First-principles data

- Al₃Zr (I4/mmm, #139), randomly placed Zr vacancies, tetragonal D0_23, overall defect site fraction 12.0/100, or 48% on the zirconium sublattice: PBEsol (remark: a cell changed shape, which a film might not allow) mass per unit volume 3.30 g/cm^3, ΔV/V_0 vs. the defect-free crystal with equal site count (uncertainty ≥ 0.5 percentage points) -5.2 %
- the reaction Cu(hfac)(vtms)* → Cu(hfac)* + vtms* on Al-terminated θ-CuAl2(001) precovered with 5.5 CH3 per nm², 1.83 nm² cell, hfac: hexafluoroacetylacetonate, vtms: vinyltrimethylsilane, SiC5H12: rev-vdW-DF2 (remark: this method missed its lab check on clean surfaces' barriers; the saddle has no imaginary mode on a rigid slab; the surface itself rearranges; the layer rearranges into a higher form than its reference, and a lower one may exist; further bonds break past the saddle) transition-state energy referenced to the vapor-phase reactant -0.99 eV
- the product complex of the gas-phase silylation Ta((CH3)3CN)(N(CH3)2)3 + SiH4 → Ta((CH3)3CN)(N(CH3)2)2(SiH3) + HN(CH3)2, singlet: ωB97X-D3(BJ) d(H–N) for the bond formed by the reaction 1.02 Å, Mayer bond order (MBO) of the H–N bond created during the reaction 0.94
- the reaction Al(CH3)3* + ScBr3* → Al(CH3)3Br* + ScBr2* on Al/Sc-terminated Al3Sc(111): harmonic transition-state theory on rev-vdW-DF2 (remark: this method missed its lab check on barriers; the saddle is only one stage's, and another may be higher; DFT didn't follow the whole path) log10 k_fwd (s⁻¹ per site, unit coverages) at 200 °C 2.6, log10 k_fwd (s⁻¹ per site, unit coverages) at 300 °C 4.6, log10 k_fwd (s⁻¹ per site, unit coverages) at 400 °C 6.1
- AlN (P6₃mc, #186), recoiling Al atom, wurtzite structure, bonded to 4 N, 192-atom cell at 0 K, kicked along [-0.7 1 -0.3 0.12], 50° from pointing at a bonded neighbour, on a line that passes 0.8 Å from the Al atom 3.0 Å ahead, one trajectory after a recoil of 39.1 eV: r2SCAN molecular dynamics potential energy increase ΔU with respect to the ideal lattice after 3.36 fs 2.73 eV, potential energy increase ΔU with respect to the ideal lattice after 4.72 fs 4.67 eV, potential energy increase ΔU with respect to the ideal lattice after 7.54 fs 8.21 eV, potential energy increase ΔU with respect to the ideal lattice after 10.54 fs 12.39 eV, potential energy increase ΔU with respect to the ideal lattice after 16.61 fs 16.27 eV, potential energy increase ΔU with respect to the ideal lattice after 24.52 fs 19.19 eV
- the reaction C2H2* → 2 CH* on Ir(111): RPBE//rev-vdW-DF2 (remark: not checked against measurements) reaction energy for separately adsorbed reactants and products -0.58 eV
- wurtzite-type Al₀.₇₅Sc₀.₂₅N with calcium substituted on 2.08% and zirconium on 2.08% of the cation sites, zero stress, one Al₃₄Sc₁₂ZrCaN₄₈ SQS supercell, coherent switching path through the planar layered-hexagonal structure: PBEsol (remark: the same calculation in r2SCAN+rVV10 missed its lab check; real films switch at far lower fields) intrinsic switching field from the maximum slope of the energy path, forward 12.9 MV/cm, intrinsic switching field from the maximum slope of the energy path, backward 12.0 MV/cm
- clean monoclinic HfO₂(1̄11) surface, surface Hf atom (bonded to 6 O, and to N of the adsorbate; 0.9 Å below the adsorbate-free surface's top heavy atom) beside reacted SiMe2(NMe2)2 (split into C4H12NSi (on Hf and O) and C2H6N (on Hf)), 0.76 nm⁻² coverage: r2SCAN ΔSCF on r2SCAN+rVV10 geometries (remark: its lab check passed, but had no case like this; its calibration, in a metal, may not carry over; other products may be lower; less sure for a transition metal in a compound) Hf 4f7/2 BE (vs. E_vac of the adsorbate-free surface, one-point calibration to experiment) 21.84 eV
- Si–O scission in Si(OH)₃-OH by H₂SO₄(aq), extra explicit H2O: 3, etchant: 1 mol/L, preassociated, mechanism: associative: ωB97M-V/SMD//B3LYP-D4 (remark: this method missed its lab check) activation free energy at 25 °C (largest rise from the reactants or any earlier minimum) 50.1 kJ/mol, log10 of the per-bond transition state theory rate in s⁻¹ at 25 °C with 1 M preformed etchant complex 4.0
- wurtzite-type AlN with magnesium substituted on 16.7% and silicon on 16.7% of the cation sites, (0001) growth plane, -1% biaxial strain, disorder represented by a single quasi-random Al₃₂Mg₈Si₈N₄₈ supercell: r2SCAN+rVV10 (remark: not checked against measurements) unit-cell parameter a 3.085 Å, c-axis lattice constant 5.012 Å
- amorphous InGaZnO4 of low density (4.75 g/cm³), In atom (with a share of the trapped electrons; neighbours O at 2.10, 2.14 and 2.21 Å; nearest metal Zn at 2.63 Å; 4.96 Å from the defect) at interstitial H (charge -1; as a hydroxyl; nearest metals Zn at 2.4 Å, In at 2.7 Å, Ga at 3.0 Å, Zn at 3.4 Å and Zn at 4.0 Å): r2SCAN (remark: a learned potential made the glass; metals trap two of the electrons, and in HSE06 such forms are almost never as stable as charge +1; includes a lasting rearrangement of the glass) change in s-orbital occupation in the atomic sphere relative to the same atom in the defect-free structure 0.16
- dangling-bond center Ga2Al≡As• near the interface between Al₂O₃ and an As-terminated GaAs(001) substrate, 1.0 Å into the GaAs from interface 2, the lower As-terminated (001) face of GaAs against Al2O3, total charge 0, reaction: As-H → bare As + H in a nearby bond: RPBE (remark: one path at one site in one model; the bonds that change differ from those named; not checked against measurements) activation energy of the forward reaction 1.56 eV
- w-Al₀.₆₇Sc₀.₃₃N:B with B at 16.7% of cation sites, (0001) growth plane, -2% biaxial strain, disorder represented by a single quasi-random Al₂₄Sc₁₆B₈N₄₈ supercell: LDA (remark: not checked against measurements) static relative permittivity ε_r normal to c at constant strain 11.35, ε_∥(0) for E ∥ c at fixed strain 16.19
- pseudomorphically strained Pd thin film on an adsorbate-free Ti-terminated TiN(111) substrate: r2SCAN+rVV10 lattice misfit of the film to the substrate, relative to the film's own fcc (111) (positive = film under tensile strain) 8.6 %
- zinc-blende CdTe (F-43m), Pt on Cd's site: DD-RSH-CAM (remark: spin-orbit coupling matters here, and is left out; less sure for a partly filled d or f shell; a charge may not be stable) charge-state transition level (−2/−1) referenced to the VBM 1.91 eV, charge-state transition level (−2/−1) under the CBM 0.06 eV
- gas-phase reaction SnMe(NMe2)3 + HF → SnMeF(NMe2)2 + HNMe2: ωB97M(2)//PBE0-D3(BJ) (remark: not checked against measurements) enthalpy change of the reaction at 298 K -69.5 kJ/mol
- ZnO, substitutional calcium impurity at the zinc site, neutral, defect concentration 1 × 10²⁰ cm⁻³: r2SCAN + T-matrix and Boltzmann transport (remark: this method missed its lab check; the longest shear waves are probably too slow) mean rate of pure mass-difference scattering of phonons by defects at 0.5 THz 0.0018 ns⁻¹, mean rate of pure mass-difference scattering of phonons by defects at 1 THz 0.027 ns⁻¹
- SiC (P6₃mc, #186), Ge on Si's site at the single Shockley stacking fault (3,1) on (0001), 4H host, Zhdanov sequence running toward the Si-terminated surface, 0 charge state, energy zero at its bulk hexagonal site: r2SCAN (VASP) (remark: not checked against measurements) relative energy of the site in a cubic-stacked layer 0.9 Å from the fault centre towards the anion-terminated face 0.020 eV, segregation energy in a hexagonally stacked layer 1.6 Å from the fault centre towards the cation face 0.001 eV, relative energy of the site in a cubic-stacked layer 3.5 Å from the fault centre towards the anion-terminated face 0.032 eV, segregation energy in a hexagonally stacked layer 4.1 Å from the fault centre towards the cation face 0.012 eV, relative energy of the site in a cubic-stacked layer 13.5 Å from the fault centre towards the anion-terminated face 0.034 eV
- clean (0001) surface of ruthenium in comparison with amorphous HfO₂ bearing 6.7 OH per square nanometer, initial uptake of HfCl4 after the inhibitor benzaldehyde (100 Pa; a layer with a one-molecule gap in each cell wherever it stays), precursor partial pressure 10 Pa: transition-state theory on rev-vdW-DF2//r2SCAN+rVV10 (no better than guessing on published processes) (remark: this method missed its lab check on sticking probabilities; first steps on ideal surfaces, not a film's selectivity; one patch of a glass that a learned potential made; the limits are for a further step that takes 1 s or no time; this approach missed its lab check on selectivity; uptake on HfO2 may be too high; uptake on Ru(0001) may be too high) lower limit of log_10[R_uptake(Ru(0001))/R_uptake(HfO₂)] at 250 °C -3.2, lower limit of log_10[R_uptake(Ru(0001))/R_uptake(HfO₂)] at 350 °C -5.4, upper end of the range of log10(rate on Ru(0001) / rate on HfO₂) for uptake at 250 °C -0.9, upper end of the range of log10(rate on Ru(0001) / rate on HfO₂) for uptake at 350 °C -1.4
- atomic H adsorbed on bare CoSi2(111), ending in a Si-Co-Si trilayer, adsorbate density 0.91 nm^-2: vdW-DF2 shortest adsorbate–surface H–Co distance 1.66 Å
- clean RuAl(110), F atom (bonded to W) of intact adsorbed WF6, 1.00 nm⁻² coverage: r2SCAN ΔSCF on r2SCAN+rVV10 geometries (remark: not checked against measurements; partly dissociated, with a bond stretched by over 18%; at best metastable, as a reacted form is lower) F 1s BE shift (after adding the work function of the surface without adsorbates, reference: F attached to W in WF₆ vapor) -5.09 eV, F 1s initial-state shift vs. W-bound F in WF₆(g), adsorbate-free surface work function added -2.36 eV, final-state contribution to the F 1s core-level shift relative to F bonded to W in gas-phase WF₆, with the work function of the adsorbate-free surface added -2.73 eV
- w-Al₀.₇₅Sc₀.₂₅N:La with La at 8.33% of cation sites, (0001) layer, -1% biaxial strain, one quasi-random Al₃₂Sc₁₂La₄N₄₈ structure, lowest polarization-inversion path found with no constraint on the path, 48 formula units: LDA (remark: not checked against measurements) ferroelectric switching barrier 59.5 meV per formula unit
- I-covered Cu(111) at a coverage of 9.1 I atoms/nm², starting from the clean surface, removal of one surface atom as CuI2(g), 0.66 nm² slab cell: RPBE//r2SCAN+rVV10 (remark: not checked against measurements; a rebuilt layer, which a real surface needn't reach; an upper bound) energy required for removal at the least strongly held site found, any ligands being taken from the surface 0.04 eV
- adsorbed SiH₃ on Mo(111): optB88-vdW//rev-vdW-DF2 (remark: the same calculation in rev-vdW-DF2 missed its lab check) E_f (vs. SiH₄(g), H₂(g)) -2.37 eV
- HI on Si-terminated tetragonal MoSi₂(112): optB88-vdW//rev-vdW-DF2 (remark: the same calculation in rev-vdW-DF2 missed its lab check; some starts fell apart, so it may be short-lived) energy of adsorption (negative = exothermic) -0.37 eV
- amorphous Al2O3 on amorphous SiO2, O atom (bonded to 1 Si at 1.63 Å and 2 Al at 1.87 to 1.88 Å; 2.5 Å from the defect's centre; 1.1 Å into the amorphous Al2O3 from the interface) at an O vacancy with added F (charge +1; 0.3 Å into the amorphous Al2O3 from the interface) in a stack: r2SCAN ΔSCF on HSE06 geometries (remark: atoms' shifts narrowly missed their lab check; one small model of the interface; includes a wider rearrangement of the stack) O 1s chemical shift from the average binding energy in the bulk-like region of the amorphous Al₂O₃ in the absence of the defect 1.94 eV
- gas-phase dissociative ionization e⁻ + SiH3(OMe) → SiH2(OMe) + H⁺ + 2 e⁻: CCSD(T)//ωB97X-D3(BJ) (remark: not checked against measurements) thermochemical threshold E_th(0 K) 17.54 eV
- antiparallel bilayer of PtS2 on H-MoTe2 midway between AbA BaC and AbA CbA stacking, site order bottom to top, uppercase = anion, coherently strained layers: rev-vdW-DF2 in Quantum ESPRESSO on VASP's geometries (remark: not checked against measurements; sensitive to the choice of valence shells) total energy referenced to the AbA BaC-stacked structure 23.02 meV per unit cell
- In₃Te₄ (R3̄m, #166), crystal structure from r2SCAN: r2SCAN + spin-orbit coupling + Boltzmann transport with a constant mean free path (remark: the same calculation in r2SCAN missed its lab check; without dispersion, so weakly bound layers or chains may lie too far apart; so anisotropic that a polycrystal's value can lie far from the mean) ordinary Hall coefficient R_0 at 295 K in a weak field parallel to a (negative for electron-like carriers) -30.9 ×10⁻¹⁰ m³/C, low-field ordinary R_H (295 K, H ∥ c) -14.5 ×10⁻¹⁰ m³/C, ordinary Hall effect (OHE) coefficient averaged over orientations at 295 K (weak field, negative for electrons) -25.4 ×10⁻¹⁰ m³/C
- 180°-twisted PtSe₂ bilayer with AbC AcB stacking, biaxial strain of -4%, stacking sequence read from the bottom up, capital letters denote anions: r2SCAN+rVV10 (remark: not checked against measurements) d_int (distance between the layers' facing atomic planes) 3.136 Å, out-of-plane potential difference (top minus bottom, in vacuum) 64.1 mV, interlayer shear mode frequency in the rigid-layer approximation 14.5 cm^-1, wavenumber of the rigid-layer breathing mode 23.1 cm^-1, average electrostatic potential at the top-layer atoms relative to the bottom-layer atoms 56.1 mV, net number of electrons transferred per unit area from the lower layer to the upper layer -1.94 ×10¹² cm⁻²
- the reaction RuOF* → RuO* + F* on Ru(0001) precovered with 5.9 N per nm², 1.02 nm² cell: harmonic transition-state theory on optB88-vdW//rev-vdW-DF2 (remark: the same calculation in rev-vdW-DF2 missed its lab check on clean surfaces' barriers; the barrier may be too high, as the path starts above the reactants' lowest state) base-10 logarithm of the forward reaction rate constant in s⁻¹ at 200 °C 1.2, base-10 logarithm of the forward reaction rate constant in s⁻¹ at 300 °C 3.1, base-10 logarithm of the forward reaction rate constant in s⁻¹ at 400 °C 4.5, log10 of the reverse rate constant in s⁻¹ at 300 °C, per site at unit coverages 1.7
- F on O's site in amorphous In-Ga-Zn oxide (In:Ga:Zn = 2:1:1), at an O site originally bonded to Ga at 1.84 Å, Zn at 1.86 Å, In at 2.14 Å: HSE06 (remark: a learned potential made the glass; not checked against measurements; one site in one model; includes a lasting rearrangement of the glass; in a larger cell the conduction band may take its electrons) charge-state transition level (−1/+1) under the CBM -1.00 eV